Within r2SCAN + T-matrix and Boltzmann transport, a Se atom occupying a N lattice site (Se_{N}) in wurtzite AlN (q = +1, without phonon-carrier scattering, orientational average) (remark: this method missed its lab check on dopants that give free carriers; the defect's scattering is probably a little low) is found to have a lattice thermal conductivity at 300 K for a defect concentration of 1 × 10¹⁷ cm⁻³ of 343 W/m-K, a lattice thermal conductivity (LTC) with 1 × 10^18 defects/cm^3 at T = 300 K of 330 W/m-K, a κ_L at 300 K with 1 × 10¹⁹ defects/cm³ of 265 W/m-K, a lattice thermal conductivity κ_L (300 K, 1e20 defects/cm³) of 132 W/m-K and a lattice part of the thermal conductivity at 300 K with 1 × 10²¹ defects per cm³ of 43.2 W/m-K.
Ag on C's site in 3C-SiC (space group F-43m) (charge +3, no free-carrier scattering, 1e20 defects/cm³) was studied in HSE06 (partly with r2SCAN force constants) + T-matrix and Boltzmann transport (remark: the same calculation in r2SCAN missed its lab check on dopants that give free carriers; the defect's scattering is probably a little low; from a small supercell, whose images affect the defect strongly), where its κ_ph at 300 K for a 20 nm phonon-boundary scattering length equals 29.6 W/m-K, its κ_ph at 300 K for a 100 nm phonon-boundary scattering length equals 65.9 W/m-K and its κ_ph at 300 K for a 1000 nm phonon-boundary scattering length equals 118 W/m-K.
A substitutional Nb atom (Nb_{C}) in diamond (C) (net charge: -1, unpaired electrons: 2, free-carrier scattering omitted) was studied in r2SCAN + T-matrix and Boltzmann transport (remark: this method missed its lab check on dopants that give free carriers; leaves out scattering by the defect's spin or reorientation; rough, as it's largely extrapolated to long waves), where its lattice part of the thermal conductivity at 300 K with 1 × 10²¹ defects per cm³ equals 113 W/m-K.
A Ta atom occupying a Si lattice site (Ta_{Si}) in zinc-blende GeSi (chemically ordered cell, net defect charge +1, Ta relaxes to a quasi-interstitial position next to its vacated site, carrier scattering of phonons omitted) was studied in r2SCAN + T-matrix and Boltzmann transport (remark: this method missed its lab check on dopants that give free carriers; rough, as it's largely extrapolated to long waves; the real, disordered material conducts heat much less well), where its lattice part of the thermal conductivity at 300 K with 1 × 10²¹ defects per cm³ equals 9.62 W/m-K.
Within HSE06 (partly with r2SCAN force constants) + T-matrix and Boltzmann transport, O on P's site in zinc-blende InP (space group F-43m) (charge +1, no free-carrier scattering, 1e20 defects/cm³) (remark: the same calculation in r2SCAN missed its lab check on dopants that give free carriers; the change in the bonds probably reaches beyond the atoms calculated) is found to have a κ_L (300 K, defect mass perturbation only) of 69.1 W/m-K.
Interstitial Li (Liᵢ) in monoclinic HfO₂ (q = +1, without scattering by free carriers, defect density 1e20 cm^-3, a < b < c setting) was studied in PBEsol (partly with r2SCAN force constants) + T-matrix and Boltzmann transport (remark: the same calculation in r2SCAN missed its lab check on dopants that give free carriers; the defect's scattering is probably a little low; the host's anharmonic force constants fit less well than usual), where its lattice thermal conductivity κ_lat in the [100] direction at 300 K equals 12.0 W/m-K, its lattice contribution to the thermal conductivity along [010] at 300 K equals 13.6 W/m-K and its lattice thermal conductivity perpendicular to the ab plane at 300 K equals 10.4 W/m-K.
Within PBEsol (partly with r2SCAN force constants) + T-matrix and Boltzmann transport, interstitial H (Hᵢ) in sapphire (Al₂O₃) (defects of charge +1 at 1×10²⁰ cm⁻³, no scattering by free electrons or holes, mean over crystal directions) (remark: the same calculation in r2SCAN missed its lab check on dopants that give free carriers; the defect's scattering is probably a little low) is found to have a κ_ph at 300 K for a 20 nm phonon-boundary scattering length of 11.7 W/m-K, a κ_ph at 300 K for a 100 nm phonon-boundary scattering length of 19.4 W/m-K and a κ_ph at 300 K for a 1000 nm phonon-boundary scattering length of 28.6 W/m-K.
A vacancy on O's site in β-Ga2O3 (space group C2/m) (threefold (two octahedral Ga neighbors) O site, charge +2, no free-carrier scattering, 1e20 defects/cm³, averaged over directions) was studied in PBEsol (partly with r2SCAN force constants) + T-matrix and Boltzmann transport (remark: the same calculation in r2SCAN missed its lab check on dopants that give free carriers; the defect's scattering is probably a little low; a lower structure may have been missed; this charge state may not be the stable one), where its κ_ph at 300 K for a 20 nm phonon-boundary scattering length equals 4.59 W/m-K, its κ_ph at 300 K for a 100 nm phonon-boundary scattering length equals 6.71 W/m-K and its κ_ph at 300 K for a 1000 nm phonon-boundary scattering length equals 9.65 W/m-K.
A F atom occupying an As lattice site (F_{As}) in cubic BAs (neutral, F relaxed off-center) was studied in HSE06 (partly with r2SCAN force constants) + T-matrix and Boltzmann transport (remark: the same calculation in r2SCAN missed its lab check; rough, as it's largely extrapolated to long waves; from a small supercell, whose images affect the defect strongly), where its lattice part of the thermal conductivity at 300 K with 1 × 10²¹ defects per cm³ equals 33.2 W/m-K.
Within HSE06 (partly with r2SCAN force constants) + T-matrix and Boltzmann transport, W on B's site in BN (space group F-43m) (charge +1, 2 unpaired electrons, no free-carrier scattering, 1e20 defects/cm³) (remark: the same calculation in r2SCAN missed its lab check on dopants that give free carriers; the defect's scattering is probably a little low; leaves out scattering by the defect's spin or reorientation; from a small supercell, whose images affect the defect strongly) is found to have a κ_ph at 300 K for a 20 nm phonon-boundary scattering length of 57.5 W/m-K, a κ_ph at 300 K for a 100 nm phonon-boundary scattering length of 141 W/m-K and a κ_ph at 300 K for a 1000 nm phonon-boundary scattering length of 237 W/m-K.
Within r2SCAN + T-matrix and Boltzmann transport, Ti on Si's site in beta-Si3N4 (space group P63/m) (neutral, 1e20 defects/cm³, averaged over directions) (remark: this method missed its lab check; this method makes the pure crystal's conductivity far too high) is found to have a κ_L (300 K, defect mass perturbation only) of 169 W/m-K and a κ_lat at 300 K with the defect modeled as a pure force-constant perturbation of 127 W/m-K.
Within HSE06 (partly with r2SCAN force constants) + T-matrix and Boltzmann transport, Y on Ga's site in zinc-blende GaP (space group F-43m) (neutral, 1e20 defects/cm³) (remark: the same calculation in r2SCAN missed its lab check; from a small supercell, whose images affect the defect strongly) is found to have a κ_L (300 K, defect mass perturbation only) of 97.9 W/m-K and a κ_lat at 300 K with the defect modeled as a pure force-constant perturbation of 36.8 W/m-K.
Within r2SCAN + T-matrix and Boltzmann transport, a substitutional Co atom (Co_{Si}) in Si-I (charge state +1, free-carrier scattering neglected) (remark: this method missed its lab check on dopants that give free carriers) is found to have a lattice thermal conductivity at 300 K for a defect concentration of 1 × 10¹⁷ cm⁻³ of 165 W/m-K, a lattice thermal conductivity (LTC) with 1 × 10^18 defects/cm^3 at T = 300 K of 162 W/m-K, a κ_L at 300 K with 1 × 10¹⁹ defects/cm³ of 145 W/m-K, a lattice thermal conductivity κ_L (300 K, 1e20 defects/cm³) of 91.3 W/m-K and a lattice part of the thermal conductivity at 300 K with 1 × 10²¹ defects per cm³ of 37.9 W/m-K.
sphalerite ZnTe was studied in r2SCAN + Boltzmann transport (3- and 4-phonon and isotope scattering) (remark: well above measurements, though those samples conduct poorly), where its κ_ph at 300 K for a 20 nm phonon-boundary scattering length equals 3.05 W/m-K, its κ_ph at 300 K for a 100 nm phonon-boundary scattering length equals 6.63 W/m-K and its κ_ph at 300 K for a 1000 nm phonon-boundary scattering length equals 13.0 W/m-K.
Within r2SCAN + T-matrix and Boltzmann transport, a Na atom occupying a Zn lattice site (Na_{Zn}) in wurtzite ZnO (space group P6₃mc) (defects of charge -1 at 1×10²⁰ cm⁻³, no scattering by free electrons or holes, mean over crystal directions) (remark: this method missed its lab check on dopants that give free carriers) is found to have a κ_L (300 K, defect mass perturbation only) of 43.9 W/m-K.